Simulation summary

NbErBa₂O₆ [I4/m, no. 87] by DFT (r2SCAN) (remark: 4f moments left out) => net moment 0.00 μB/atom
Cs<sub>2</sub>InBr<sub>5</sub> [Pnma] by r2SCAN+rVV10 => net moment 0.00 μB/atom
YAlWO5 [Pbam] by DFT (r2SCAN) => net moment 0.00 μB/atom
In<sub>2</sub>SeS<sub>2</sub> [R-3m] by r2SCAN+rVV10 => net moment 0.00 μB/atom
K<sub>2</sub>MgAu<sub>9</sub> [Pmm2] by DFT (PBEsol) => net moment 0.00 μB/atom
In<sub>8</sub>Ga<sub>16</sub>AsN<sub>23</sub> [Pm] by HSEsol => net moment 0.00 μB/atom
Bi<sub>3</sub>GaAl<sub>2</sub>Mo<sub>2</sub>Se<sub>13</sub> [P312] by HSE06+D3 => net moment 0.00 μB/atom
olivine Cd<sub>2</sub>GeO<sub>4</sub> by hybrid DFT (HSE06) => net moment 0.00 μB/atom
SrBeF<sub>4</sub> [P2<sub>1</sub>/c] by DFT (r2SCAN) => net moment 0.00 μB/atom
Mo<sub>6</sub>Ga<sub>2</sub>Ge<sub>7</sub> [R-3] by DFT (r2SCAN) => net moment 0.00 μB/atom
TlAgMgHgSe<sub>4</sub> [I-4] by DFT (r2SCAN) => net moment 0.00 μB/atom
AgSe [Cmcm] by DFT (r2SCAN) => net moment 0.00 μB/atom
Y<sub>3</sub>Sc<sub>2</sub>Ga<sub>3</sub>O<sub>12</sub> [P31m] by DFT (r2SCAN) => net moment 0.00 μB/atom
ilmenite-type ZnMnO<sub>3</sub> by DFT (r2SCAN) (remark: the magnetic order is undecided) => net moment 0.60 μB/atom
Ba<sub>7</sub>Co<sub>2</sub>Ta<sub>3</sub>Nb<sub>2</sub>O<sub>21</sub> [R-3m] by DFT (r2SCAN) => net moment 0.03 μB/atom
TiB<sub>2</sub>O<sub>5</sub> [P2<sub>1</sub>/c] by DFT (r2SCAN) => net moment 0.00 μB/atom
SrPoO3 [Pnma] by DFT (r2SCAN) => net moment 0.00 μB/atom
Ga<sub>3</sub>SbBr<sub>6</sub> [P2<sub>1</sub>] by r2SCAN+rVV10 => net moment 0.00 μB/atom
InGa2N3 [Cmc21] by hybrid DFT (HSE06) => net moment 0.00 μB/atom
Pt<sub>8</sub>AsTe<sub>7</sub> [R3m] by DFT (r2SCAN) => net moment 0.00 μB/atom
Sr<sub>4</sub>Sb<sub>6</sub>O<sub>19</sub> [I23] by DFT (r2SCAN) => net moment 0.00 μB/atom
Mg2V2O7 [P-3] by r2SCAN+rVV10 => net moment 0.00 μB/atom
BAs [R3m] by HSE06+D3 => net moment 0.00 μB/atom
Hf<sub>5</sub>In<sub>2</sub>B<sub>8</sub> [R-3m] by DFT (r2SCAN) => net moment 0.00 μB/atom
Gd14Cu13AuO42 [R-3] by DFT (r2SCAN) (remark: the magnetic order is undecided) => net moment 0.00 μB/atom
NiW2O7 [P2/c] by r2SCAN+U+rVV10 => net moment 0.00 μB/atom
CuMg<sub>8</sub>Mn<sub>7</sub>O<sub>24</sub> [P-1] by r2SCAN+U => net moment 0.38 μB/atom
Zn<sub>3</sub>Be<sub>4</sub>O<sub>7</sub> [Cmc2<sub>1</sub>] by DFT (r2SCAN) => net moment 0.00 μB/atom
LuNi<sub>4</sub> [P3<sub>1</sub>12] by DFT (r2SCAN) (remark: the magnetic order is undecided) => net moment 0.23 μB/atom
Ba<sub>2</sub>CaO<sub>2</sub>I<sub>2</sub> [I4/mmm] by HSEsol => net moment 0.00 μB/atom
BaPtIn [Pnma] by r2SCAN+rVV10 => net moment 0.00 μB/atom
Ga<sub>4</sub>Al<sub>2</sub>O<sub>9</sub> [C2/m] by hybrid DFT (HSE06) => net moment 0.00 μB/atom